Relaxed structures from a DFT study of AlI3 adsorbed on Al/Sc-terminated Al3Sc(111) precovered with 3.0 (Cp) per nm²

They can include metastable forms and reference structures, such as a clean host or a free molecule. Learned potentials proposed many of the starting structures, and made any amorphous part.

A slab (Al85C30H30I3Sc28), relaxed in rev-vdW-DF2 with the first 56 atoms held:
176
Lattice="15.3199 0 0 -7.66 13.2674 0 0 0 27.5" pbc="T T F"
Sc 0 0 6
Al 7.66 0 6
Al 2.736 0.948 6
Al 10.396 0.948 6
Sc 5.471 1.895 6
Al 13.131 1.895 6
Al 0.547 2.843 6
Al 8.207 2.843 6
Al 3.283 3.791 6
Sc 10.943 3.791 6
Al -1.641 4.738 6
Al 6.019 4.738 6
Sc 1.094 5.686 6
Al 8.754 5.686 6
Al -3.83 6.634 6
Al 3.83 6.634 6
Al -1.094 7.581 6
Sc 6.566 7.581 6
Al 1.641 8.529 6
Al 9.301 8.529 6
Sc -3.283 9.477 6
Al 4.377 9.477 6
Al -0.547 10.424 6
Al 7.113 10.424 6
Al -5.471 11.372 6
Sc 2.189 11.372 6
Al -2.736 12.32 6
Al 4.924 12.32 6
Al 6.019 0.316 8.364
Al 13.678 0.316 8.364
Al 1.094 1.264 8.364
Sc 8.754 1.264 8.364
Al 3.83 2.211 8.364
Al 11.49 2.211 8.364
Sc -1.094 3.159 8.364
Al 6.566 3.159 8.364
Al 1.641 4.107 8.364
Al 9.301 4.107 8.364
Sc 4.377 5.054 8.364
Al 12.037 5.054 8.364
Al -0.547 6.002 8.364
Al 7.113 6.002 8.364
Al 2.189 6.95 8.364
Sc 9.848 6.95 8.364
Al -2.736 7.897 8.364
Al 4.924 7.897 8.364
Sc 0 8.845 8.364
Al 7.66 8.845 8.364
Al -4.924 9.793 8.364
Al 2.736 9.793 8.364
Al -2.189 10.74 8.364
Sc 5.471 10.74 8.364
Al 0.547 11.688 8.364
Al 8.207 11.688 8.364
Sc -4.377 12.636 8.364
Al 3.283 12.636 8.364
Sc 12.019 0.626 10.695
Sc 2.189 2.551 10.691
Sc -2.174 6.296 10.715
Sc 3.302 8.234 10.716
Sc 8.765 10.093 10.692
Sc -1.126 11.995 10.708
Al 4.362 0.689 10.781
Al -0.561 1.54 10.831
Al 7.094 1.569 10.787
Al 9.844 2.515 10.752
Al 12.599 3.436 10.793
Al 4.928 3.488 10.818
Sc 7.669 4.432 10.761
Al 2.715 5.402 10.802
Al 10.403 5.396 10.794
Al 5.452 6.318 10.776
Al 0.557 7.25 10.79
Al 8.226 7.275 10.763
Al -4.367 8.212 10.831
Al -1.669 9.167 10.772
Al 6.035 9.206 10.778
Al 1.126 10.124 10.777
Al -3.865 11.062 10.824
Al 3.853 11.071 10.842
Al 6.604 12.015 10.814
Al 1.636 12.945 10.81
Al -6.05 12.972 10.783
Al 0 4.397 10.86
Al 8.226 2.721 13.016
Al 3.263 3.892 13.04
Al -1.079 7.662 13.016
Al -0.468 10.379 13.006
Al -2.848 12.446 13.01
Al 7.666 0.012 13.081
Al 2.607 0.907 13.129
Al 10.357 0.992 13.089
Al 0.479 2.7 13.127
Al -1.737 4.623 13.111
Al 5.962 4.833 13.099
Al 1.586 8.518 13.053
Al 9.294 8.503 13.146
Al 4.493 9.488 13.121
Al -5.605 11.503 13.088
Al 5.088 12.347 13.09
Sc 10.875 3.8 13.235
Al 8.787 5.771 13.164
Al 3.837 6.629 13.185
Al 11.482 6.636 13.17
Sc 6.579 7.594 13.196
Al 7.126 10.469 13.243
Al 13.104 1.875 13.286
Sc -3.255 9.584 13.485
Sc 2.232 11.363 13.55
Sc 5.442 1.962 13.558
Sc 0.984 5.672 13.584
Sc 15.284 0.007 14.35
H 8.244 4.554 15.313
H -1.409 11.388 15.533
C 9.287 4.707 15.599
C -2.226 10.671 15.553
C -3.614 10.981 15.578
H -4.042 11.979 15.595
H 9.981 2.599 15.712
C 4.454 2.898 15.693
C 5.809 3.334 15.674
H -1.032 4.084 15.655
C -0.209 4.795 15.657
C -0.347 6.206 15.696
H -1.302 6.724 15.716
C -2.09 9.27 15.719
C -4.334 9.765 15.74
C 2.704 10.184 15.742
H 4.679 11.215 15.707
C 3.595 11.287 15.683
C 2.823 12.48 15.734
H 10.873 0.228 15.795
C 4.449 1.486 15.827
C 6.638 2.187 15.796
H 3.592 3.554 15.752
H 6.125 4.373 15.767
C 1.17 4.482 15.799
H 9.682 6.89 15.815
C -3.384 8.711 15.83
H -1.151 8.739 15.832
H 3.007 9.14 15.818
C 1.455 12.111 15.846
H 3.572 0.859 15.949
C 5.797 1.047 15.883
H 7.716 2.193 15.934
H 1.57 3.477 15.898
C 10.175 3.657 15.887
C 1.884 5.704 15.944
C 0.948 6.767 15.876
H -5.407 9.67 15.898
C 1.382 10.696 15.852
H -3.606 7.668 16.019
H 1.175 7.819 16.024
H 0.484 10.107 16.008
H 0.629 12.8 15.999
H 6.118 0.031 16.086
H 2.95 5.811 16.14
C 9.771 5.905 16.306
I 6.379 7.393 16.281
H 12.914 0 16.484
C -0.488 1.129 16.525
H 6.84 11.061 16.516
C 7.167 12.1 16.498
C 6.338 13.252 16.479
C 0.858 0.688 16.577
H -0.824 2.161 16.564
C 11.271 4.174 16.647
H -5.938 11.888 16.65
C -6.804 12.536 16.56
H 1.729 1.329 16.683
C 11.052 5.515 16.884
H 12.107 3.583 17.021
H 11.704 6.173 17.457
Al 8.4 6.389 17.768
I 7.556 4.415 19.077
I 9.285 8.362 19.078

A slab (Al85C30H30I3Sc28), relaxed in rev-vdW-DF2 with the first 56 atoms held:
176
Lattice="15.3199 0 0 -7.66 13.2674 0 0 0 27.5" pbc="T T F"
Sc 0 0 6
Al 7.66 0 6
Al 2.736 0.948 6
Al 10.396 0.948 6
Sc 5.471 1.895 6
Al 13.131 1.895 6
Al 0.547 2.843 6
Al 8.207 2.843 6
Al 3.283 3.791 6
Sc 10.943 3.791 6
Al -1.641 4.738 6
Al 6.019 4.738 6
Sc 1.094 5.686 6
Al 8.754 5.686 6
Al -3.83 6.634 6
Al 3.83 6.634 6
Al -1.094 7.581 6
Sc 6.566 7.581 6
Al 1.641 8.529 6
Al 9.301 8.529 6
Sc -3.283 9.477 6
Al 4.377 9.477 6
Al -0.547 10.424 6
Al 7.113 10.424 6
Al -5.471 11.372 6
Sc 2.189 11.372 6
Al -2.736 12.32 6
Al 4.924 12.32 6
Al 6.019 0.316 8.364
Al 13.678 0.316 8.364
Al 1.094 1.264 8.364
Sc 8.754 1.264 8.364
Al 3.83 2.211 8.364
Al 11.49 2.211 8.364
Sc -1.094 3.159 8.364
Al 6.566 3.159 8.364
Al 1.641 4.107 8.364
Al 9.301 4.107 8.364
Sc 4.377 5.054 8.364
Al 12.037 5.054 8.364
Al -0.547 6.002 8.364
Al 7.113 6.002 8.364
Al 2.189 6.95 8.364
Sc 9.848 6.95 8.364
Al -2.736 7.897 8.364
Al 4.924 7.897 8.364
Sc 0 8.845 8.364
Al 7.66 8.845 8.364
Al -4.924 9.793 8.364
Al 2.736 9.793 8.364
Al -2.189 10.74 8.364
Sc 5.471 10.74 8.364
Al 0.547 11.688 8.364
Al 8.207 11.688 8.364
Sc -4.377 12.636 8.364
Al 3.283 12.636 8.364
Sc 12.034 0.643 10.709
Sc 2.187 2.524 10.7
Al 4.925 3.483 10.739
Sc 7.663 4.431 10.729
Sc -2.195 6.324 10.667
Sc 3.299 8.22 10.681
Sc 8.754 10.119 10.704
Sc -1.084 11.985 10.745
Al 4.361 0.604 10.773
Al -0.55 1.572 10.805
Al 7.15 1.567 10.792
Al 9.849 2.543 10.833
Al 12.583 3.491 10.842
Al 0 4.445 10.834
Al 2.708 5.374 10.777
Al 10.412 5.358 10.795
Al 5.464 6.311 10.818
Al 0.572 7.24 10.831
Al 8.208 7.285 10.795
Al -4.364 8.237 10.811
Al -1.631 9.142 10.843
Al 6.025 9.134 10.762
Al 1.131 10.1 10.822
Al -3.804 11.043 10.802
Al 3.804 11.07 10.776
Al 6.579 12.027 10.792
Al 1.637 12.944 10.831
Al -6.015 12.957 10.819
Al 3.355 3.807 13.031
Al 8.82 5.778 13.028
Al 3.76 6.58 13.037
Al 11.468 6.667 13.042
Al 4.397 9.539 13.007
Al 7.033 10.396 13.006
Al 4.933 12.267 13.024
Al 2.767 0.926 13.129
Al 10.329 0.976 13.081
Al 13.153 1.949 13.129
Al 0.475 2.818 13.057
Al -1.613 4.742 13.138
Al 5.956 4.696 13.101
Al -0.994 7.487 13.125
Al 9.356 8.518 13.109
Al -0.441 10.326 13.059
Al -5.379 11.388 13.054
Al 7.631 0.062 13.206
Sc 5.442 1.915 13.178
Al 8.147 2.787 13.162
Al 1.638 8.426 13.193
Al -2.776 12.403 13.156
Sc 6.544 7.559 13.512
Sc -3.2 9.488 13.641
Sc 7.668 13.211 13.596
Sc 10.895 3.814 13.674
Sc 2.198 11.374 13.692
Sc 1.138 5.555 13.896
H 1.67 2.852 15.547
H 3.428 4.939 15.5
C 5.211 7.174 15.621
C 1.448 3.902 15.721
C 6.279 6.231 15.652
H 4.151 6.948 15.665
C 5.765 8.472 15.739
H -0.877 8.625 15.743
H 6.583 10.949 15.695
H -6.087 11.241 15.703
C 7.106 11.899 15.687
C -6.804 12.057 15.691
C 9.53 4.104 15.802
H 8.456 4.273 15.822
C 10.551 5.091 15.836
H 6.172 5.151 15.752
C 7.488 6.961 15.788
C 7.176 8.343 15.83
C -1.871 9.067 15.761
C -2.179 10.456 15.754
H -1.474 11.284 15.757
C 6.519 13.182 15.842
C 1.145 0.172 15.863
H 10.796 0.287 15.915
C 10.152 2.833 15.902
C 11.8 4.431 15.945
H 10.405 6.167 15.851
H 8.471 6.536 15.949
C -3.084 8.349 15.895
H 5.192 9.384 15.859
C 2.597 10.26 15.925
C -3.583 10.59 15.902
H 4.572 11.313 15.915
C 3.491 11.359 15.868
C 1.352 12.194 15.942
C 2.726 12.552 15.869
H 13.12 0.124 15.963
H 2.135 0.601 16.016
C -0.091 0.859 15.96
H 9.612 1.896 15.986
C 11.555 3.031 15.987
H -0.752 3.922 16.01
C 0.192 4.46 16.011
C 2.462 4.916 16.031
H -3.165 7.271 16
H 7.882 9.149 16.011
H 2.872 9.211 16.005
C -4.146 9.29 15.983
C 1.278 10.778 15.979
H -4.097 11.539 16.023
H 0.516 12.883 16.049
H 12.307 2.26 16.142
H -2.558 4.923 16.055
H 0.381 10.19 16.123
H -0.218 1.91 16.19
H -5.191 9.05 16.168
C 1.728 6.135 16.344
C 0.362 5.827 16.369
I 4.976 2.224 16.458
H 2.173 7.083 16.635
H -0.438 6.506 16.658
Al 3.379 3.947 17.718
I 4.724 5.638 19.004
I 1.711 2.689 19.119

A slab (Al85C30H30I3Sc28), relaxed in rev-vdW-DF2 with the first 56 atoms held:
176
Lattice="15.3199 0 0 -7.66 13.2674 0 0 0 27.5" pbc="T T F"
Sc 0 0 6
Al 7.66 0 6
Al 2.736 0.948 6
Al 10.396 0.948 6
Sc 5.471 1.895 6
Al 13.131 1.895 6
Al 0.547 2.843 6
Al 8.207 2.843 6
Al 3.283 3.791 6
Sc 10.943 3.791 6
Al -1.641 4.738 6
Al 6.019 4.738 6
Sc 1.094 5.686 6
Al 8.754 5.686 6
Al -3.83 6.634 6
Al 3.83 6.634 6
Al -1.094 7.581 6
Sc 6.566 7.581 6
Al 1.641 8.529 6
Al 9.301 8.529 6
Sc -3.283 9.477 6
Al 4.377 9.477 6
Al -0.547 10.424 6
Al 7.113 10.424 6
Al -5.471 11.372 6
Sc 2.189 11.372 6
Al -2.736 12.32 6
Al 4.924 12.32 6
Al 6.019 0.316 8.364
Al 13.678 0.316 8.364
Al 1.094 1.264 8.364
Sc 8.754 1.264 8.364
Al 3.83 2.211 8.364
Al 11.49 2.211 8.364
Sc -1.094 3.159 8.364
Al 6.566 3.159 8.364
Al 1.641 4.107 8.364
Al 9.301 4.107 8.364
Sc 4.377 5.054 8.364
Al 12.037 5.054 8.364
Al -0.547 6.002 8.364
Al 7.113 6.002 8.364
Al 2.189 6.95 8.364
Sc 9.848 6.95 8.364
Al -2.736 7.897 8.364
Al 4.924 7.897 8.364
Sc 0 8.845 8.364
Al 7.66 8.845 8.364
Al -4.924 9.793 8.364
Al 2.736 9.793 8.364
Al -2.189 10.74 8.364
Sc 5.471 10.74 8.364
Al 0.547 11.688 8.364
Al 8.207 11.688 8.364
Sc -4.377 12.636 8.364
Al 3.283 12.636 8.364
Sc 12.005 0.614 10.734
Sc 2.192 2.572 10.688
Sc 7.661 4.422 10.704
Sc -2.216 6.289 10.743
Sc 3.283 8.215 10.711
Sc 8.786 10.154 10.677
Sc -1.115 11.981 10.691
Al 4.363 0.69 10.82
Al -0.54 1.54 10.751
Al 7.054 1.572 10.783
Al 9.825 2.526 10.804
Al 12.576 3.442 10.809
Al 4.963 3.46 10.771
Al 0.031 4.415 10.795
Al 10.364 5.379 10.804
Al 5.514 6.341 10.811
Al 0.533 7.222 10.774
Al 8.157 7.294 10.76
Al -4.394 8.277 10.777
Al -1.689 9.145 10.763
Al 1.097 10.106 10.792
Al 1.607 12.892 10.78
Al -6.038 13.025 10.783
Al 2.788 5.368 10.882
Al 6.065 9.16 10.854
Al 3.862 11.042 10.867
Al -3.847 11.119 10.867
Al 6.592 12.011 10.878
Al 1.544 8.476 12.987
Al 9.111 8.498 13.04
Al -0.618 10.332 12.984
Al 7.535 0.104 13.093
Al 10.279 0.868 13.057
Al 13.233 1.786 13.132
Al 0.492 2.676 13.074
Al 8.114 2.752 13.071
Al 3.519 3.656 13.078
Al -1.578 4.655 13.075
Al 8.696 5.812 13.084
Al 4.032 6.666 13.121
Al 11.401 6.745 13.064
Al -1.115 7.598 13.08
Al -5.633 11.588 13.061
Al -2.732 12.55 13.121
Sc 10.868 3.804 13.231
Al 4.523 9.43 13.153
Al 5.018 12.306 13.177
Al 2.761 0.997 13.264
Al 6.044 4.744 13.266
Al 7.125 10.452 13.262
Sc 1.15 5.647 13.47
Sc -3.374 9.575 13.492
Sc 2.119 11.282 13.483
Sc -0.008 0.02 14.419
Sc 6.569 7.577 14.432
Sc 5.539 1.95 14.553
Al 8.036 4.337 15.12
H -5.85 10.431 15.402
I 11.297 1.927 15.454
H 1.908 3.299 15.499
C 1.634 4.348 15.548
I 12.033 5.395 15.464
C -4.818 10.097 15.479
H -0.359 11.74 15.507
C 2.537 5.448 15.579
H 3.623 5.379 15.599
H 0.616 9.204 15.573
C 1.206 10.118 15.569
C -3.684 10.949 15.596
C 0.682 11.441 15.553
H -3.712 12.032 15.593
C 0.317 4.853 15.707
C 1.766 6.631 15.727
H 10.295 7.882 15.732
C -4.382 8.756 15.661
C 2.614 10.22 15.73
C 1.753 12.345 15.732
H -0.584 4.259 15.816
C 0.399 6.263 15.81
H 3.307 9.393 15.839
C -2.554 10.132 15.837
C 2.95 11.596 15.832
H 9.301 0.149 15.854
H 2.161 7.632 15.857
C -2.981 8.786 15.87
H -0.435 6.935 15.998
H 3.944 11.991 16.016
H -2.354 7.933 16.1
H -1.549 10.461 16.068
H 5.415 9.96 16.193
H 3.386 0.491 16.375
C 5.892 8.997 16.358
H 8.073 9.513 16.429
C 4.304 1.048 16.513
C -0.54 1.267 16.506
H -0.99 2.255 16.46
C 5.237 7.75 16.536
C 7.287 8.769 16.476
H -1.792 12.722 16.532
C 14.075 0.04 16.577
C 5.612 0.507 16.582
C 0.844 0.974 16.569
H 1.646 1.702 16.605
H 4.165 7.577 16.558
H 5.337 13.204 16.606
C 4.398 2.449 16.704
C 7.495 7.395 16.724
C 7.359 12.26 16.675
C -6.666 12.835 16.668
C 6.519 1.568 16.809
H 3.575 3.154 16.767
C 6.224 6.763 16.764
H 7.123 11.212 16.802
H -5.734 12.29 16.785
H 7.594 1.486 16.948
C 5.762 2.768 16.895
H 8.452 6.916 16.906
H 6.032 5.719 16.99
H 6.154 3.741 17.165
I 8.938 4.212 17.584

A slab (Al85C30H30I3Sc28), relaxed in rev-vdW-DF2 with the first 56 atoms held:
176
Lattice="15.3199 0 0 -7.66 13.2674 0 0 0 27.5" pbc="T T F"
Sc 0 0 6
Al 7.66 0 6
Al 2.736 0.948 6
Al 10.396 0.948 6
Sc 5.471 1.895 6
Al 13.131 1.895 6
Al 0.547 2.843 6
Al 8.207 2.843 6
Al 3.283 3.791 6
Sc 10.943 3.791 6
Al -1.641 4.738 6
Al 6.019 4.738 6
Sc 1.094 5.686 6
Al 8.754 5.686 6
Al -3.83 6.634 6
Al 3.83 6.634 6
Al -1.094 7.581 6
Sc 6.566 7.581 6
Al 1.641 8.529 6
Al 9.301 8.529 6
Sc -3.283 9.477 6
Al 4.377 9.477 6
Al -0.547 10.424 6
Al 7.113 10.424 6
Al -5.471 11.372 6
Sc 2.189 11.372 6
Al -2.736 12.32 6
Al 4.924 12.32 6
Al 6.019 0.316 8.364
Al 13.678 0.316 8.364
Al 1.094 1.264 8.364
Sc 8.754 1.264 8.364
Al 3.83 2.211 8.364
Al 11.49 2.211 8.364
Sc -1.094 3.159 8.364
Al 6.566 3.159 8.364
Al 1.641 4.107 8.364
Al 9.301 4.107 8.364
Sc 4.377 5.054 8.364
Al 12.037 5.054 8.364
Al -0.547 6.002 8.364
Al 7.113 6.002 8.364
Al 2.189 6.95 8.364
Sc 9.848 6.95 8.364
Al -2.736 7.897 8.364
Al 4.924 7.897 8.364
Sc 0 8.845 8.364
Al 7.66 8.845 8.364
Al -4.924 9.793 8.364
Al 2.736 9.793 8.364
Al -2.189 10.74 8.364
Sc 5.471 10.74 8.364
Al 0.547 11.688 8.364
Al 8.207 11.688 8.364
Sc -4.377 12.636 8.364
Al 3.283 12.636 8.364
Sc 12.031 0.654 10.703
Sc 2.208 2.529 10.713
Sc 7.657 4.427 10.692
Sc -2.188 6.322 10.716
Sc 3.28 8.217 10.718
Sc 8.745 10.095 10.748
Sc -1.102 12.003 10.712
Al 4.39 0.635 10.814
Al -0.511 1.562 10.79
Al 7.097 1.59 10.794
Al 9.851 2.556 10.788
Al 4.937 3.479 10.831
Al 12.589 3.493 10.798
Al 0.036 4.443 10.795
Al 2.731 5.391 10.816
Al 10.394 5.375 10.821
Al 5.459 6.303 10.791
Al 0.545 7.264 10.825
Al 8.225 7.255 10.777
Al -4.382 8.203 10.754
Al -1.61 9.159 10.774
Al 5.997 9.181 10.763
Al 1.095 10.135 10.798
Al -3.844 11.078 10.766
Al 3.817 11.059 10.817
Al 6.562 12.021 10.792
Al -6.029 12.941 10.8
Al 1.639 12.931 10.785
Al 7.679 0.072 13.048
Al 2.742 0.875 13.04
Al 10.315 0.964 13.014
Al 13.229 1.928 13.016
Al -1.549 4.711 13.038
Al 1.569 8.61 13.04
Al 7.001 10.466 13.034
Al 8.214 2.809 13.057
Al 0.529 2.893 13.103
Al 3.313 3.885 13.077
Al 8.744 5.715 13.142
Al 11.449 6.69 13.136
Al 9.345 8.469 13.145
Al 4.412 9.497 13.147
Al -5.411 11.387 13.119
Al -2.787 12.281 13.127
Al 4.922 12.297 13.063
Al 6.02 4.816 13.174
Al 3.937 6.644 13.154
Sc 6.608 7.633 13.229
Al -1.122 7.654 13.15
Sc -3.307 9.479 13.19
Al -0.595 10.383 13.161
Sc 11.003 3.778 13.498
Sc 5.441 1.902 13.609
Sc 2.161 11.413 13.649
Sc 7.662 13.259 13.63
Sc 1.122 5.766 13.662
H 8.508 9.462 15.335
C 11.754 2.637 15.636
H 12.288 1.694 15.686
C 10.35 2.815 15.734
C 12.359 3.922 15.651
H -1.893 4.109 15.714
C 11.332 4.893 15.743
C 8.101 8.501 15.655
H 5.926 8.949 15.74
H 3.737 0.177 15.822
C 5.876 0.785 15.845
C 4.474 0.973 15.771
H 9.618 2.02 15.842
C 4.218 2.369 15.77
H 3.234 2.826 15.808
C 10.084 4.207 15.785
C 2.135 6.73 15.773
C 0.772 7.137 15.778
H 3.013 7.374 15.771
H 0.39 8.154 15.787
C 7.379 12.011 15.827
C 1.375 12.42 15.841
C -6.621 12.531 15.834
C 2.79 12.507 15.842
H 8.359 -0.001 15.901
H 11.018 0.159 15.916
C 0.945 0.682 15.865
C -0.428 1.034 15.89
C 6.488 2.068 15.911
C 5.465 3.048 15.865
H 9.107 4.66 15.924
C 2.169 5.321 15.924
C -0.03 5.975 15.915
H 11.496 5.956 15.9
H 9.772 7.057 15.873
C 6.749 8.261 15.935
C 2.216 10.29 15.916
C 1.014 11.049 15.886
H 7.107 10.965 15.936
C 3.312 11.189 15.897
H -5.711 11.942 15.94
C 6.474 13.102 15.859
H 1.773 1.375 15.975
H -0.824 2.038 16.007
H 5.61 4.122 15.969
H 3.077 4.74 16.045
C 0.835 4.85 16.008
H -1.109 5.988 16.044
H 0.004 10.656 15.994
H 4.359 10.915 15.998
H 5.398 13.016 15.972
H -1.303 13.085 15.953
H 7.544 2.274 16.059
H 2.293 9.22 16.055
H 0.536 3.822 16.196
I -3.455 9.711 16.29
C 8.893 7.489 16.372
C 6.645 7.066 16.721
C 7.912 6.589 16.973
H 5.712 6.647 17.097
H 8.161 5.707 17.561
Al 9.99 8.476 17.808
I 8.702 10.217 19.086
I 11.276 6.783 19.178

A slab (Al85C30H30I3Sc28), relaxed in rev-vdW-DF2 with the first 56 atoms held:
176
Lattice="15.3199 0 0 -7.66 13.2674 0 0 0 27.5" pbc="T T F"
Sc 0 0 6
Al 7.66 0 6
Al 2.736 0.948 6
Al 10.396 0.948 6
Sc 5.471 1.895 6
Al 13.131 1.895 6
Al 0.547 2.843 6
Al 8.207 2.843 6
Al 3.283 3.791 6
Sc 10.943 3.791 6
Al -1.641 4.738 6
Al 6.019 4.738 6
Sc 1.094 5.686 6
Al 8.754 5.686 6
Al -3.83 6.634 6
Al 3.83 6.634 6
Al -1.094 7.581 6
Sc 6.566 7.581 6
Al 1.641 8.529 6
Al 9.301 8.529 6
Sc -3.283 9.477 6
Al 4.377 9.477 6
Al -0.547 10.424 6
Al 7.113 10.424 6
Al -5.471 11.372 6
Sc 2.189 11.372 6
Al -2.736 12.32 6
Al 4.924 12.32 6
Al 6.019 0.316 8.364
Al 13.678 0.316 8.364
Al 1.094 1.264 8.364
Sc 8.754 1.264 8.364
Al 3.83 2.211 8.364
Al 11.49 2.211 8.364
Sc -1.094 3.159 8.364
Al 6.566 3.159 8.364
Al 1.641 4.107 8.364
Al 9.301 4.107 8.364
Sc 4.377 5.054 8.364
Al 12.037 5.054 8.364
Al -0.547 6.002 8.364
Al 7.113 6.002 8.364
Al 2.189 6.95 8.364
Sc 9.848 6.95 8.364
Al -2.736 7.897 8.364
Al 4.924 7.897 8.364
Sc 0 8.845 8.364
Al 7.66 8.845 8.364
Al -4.924 9.793 8.364
Al 2.736 9.793 8.364
Al -2.189 10.74 8.364
Sc 5.471 10.74 8.364
Al 0.547 11.688 8.364
Al 8.207 11.688 8.364
Sc -4.377 12.636 8.364
Al 3.283 12.636 8.364
Sc 12.029 0.635 10.677
Sc 2.202 2.549 10.685
Sc 7.659 4.422 10.723
Sc -2.189 6.29 10.717
Al 8.245 7.253 10.747
Sc 3.297 8.241 10.723
Sc 8.762 10.097 10.704
Sc -1.119 12.001 10.729
Al 4.358 0.662 10.826
Al -0.536 1.552 10.775
Al 7.107 1.577 10.812
Al 9.875 2.539 10.788
Al 12.592 3.447 10.827
Al 4.954 3.452 10.778
Al 0.031 4.41 10.8
Al 2.735 5.389 10.823
Al 10.398 5.355 10.809
Al 5.445 6.295 10.758
Al 0.54 7.235 10.795
Al -4.366 8.231 10.796
Al -1.661 9.144 10.817
Al 6.032 9.218 10.754
Al 1.094 10.107 10.818
Al -3.861 11.056 10.838
Al 3.851 11.08 10.845
Al 6.598 12.024 10.846
Al 1.658 12.919 10.781
Al -6.037 12.98 10.797
Al 7.744 0.005 13.05
Al 8.295 2.794 13.03
Al 3.397 3.787 13.005
Al -1.55 4.643 13.043
Al 11.423 6.673 13.041
Sc 6.578 7.598 13.048
Al 1.558 8.463 13.029
Al 10.365 0.926 13.052
Al 13.251 1.795 13.108
Al 0.501 2.681 13.088
Al -1.072 7.575 13.148
Al 9.243 8.465 13.098
Al 4.517 9.495 13.118
Al -0.565 10.342 13.076
Al -5.623 11.528 13.093
Al -2.853 12.374 13.069
Al 5.054 12.354 13.146
Al 2.651 0.931 13.192
Al 5.989 4.825 13.159
Al 8.733 5.742 13.168
Al 3.905 6.654 13.152
Al 7.128 10.467 13.292
Sc 2.202 11.302 13.545
Sc 5.543 1.895 13.625
Sc 10.986 3.807 13.56
Sc 1.151 5.618 13.611
Sc -3.349 9.512 13.569
Sc 15.292 0.008 14.418
H 2.597 3.392 15.569
C 2.017 4.309 15.617
H 3.142 8.923 15.622
C -4.764 9.879 15.633
C 2.709 9.922 15.605
H -5.828 10.113 15.62
H 7.915 1.048 15.706
C 6.909 1.458 15.722
H -1.912 3.899 15.738
C 12.325 3.884 15.699
C 11.483 5.024 15.736
C 2.523 5.619 15.749
C 1.33 10.258 15.693
C -3.697 10.819 15.702
C 3.46 11.122 15.732
H -3.816 11.898 15.726
H 11.866 1.7 15.84
C 11.507 2.724 15.769
C 6.571 2.839 15.75
H -0.024 3.468 15.797
H 7.264 3.677 15.772
C 0.602 4.352 15.753
C 10.139 4.572 15.842
H 3.569 5.91 15.815
H -3.492 6.05 15.806
C -4.208 8.58 15.774
H 0.503 9.554 15.758
H 4.543 11.165 15.799
C 5.712 0.709 15.854
C 5.165 2.937 15.918
C 10.158 3.154 15.868
H 1.418 7.575 15.937
H 10.528 7.668 15.862
C -2.804 8.713 15.913
C -2.487 10.098 15.871
C 1.231 11.663 15.854
C 2.548 12.199 15.879
C 4.632 1.625 15.975
H 9.3 2.512 16.032
H 9.263 5.203 15.982
C 0.201 5.683 15.957
C 1.402 6.489 16.044
H -1.504 10.527 16.048
H 0.312 12.211 16.04
H -2.005 12.897 15.957
H 4.627 3.866 16.077
H -2.094 7.917 16.123
H 2.806 13.239 16.065
H 3.594 1.357 16.159
H -0.803 6.027 16.186
C 0.734 0.86 16.641
C 14.65 1.053 16.605
H 7.238 10.982 16.578
C 7.391 12.06 16.569
C -6.678 12.731 16.617
H 5.301 12.868 16.589
C 6.372 13.047 16.561
H 1.477 1.646 16.745
H 14.127 2.001 16.687
H -5.705 12.256 16.687
Al 1.725 6.616 18.256
I 4.047 7.638 18.429
I -0.153 8.209 18.861
I 1.548 4.317 19.267
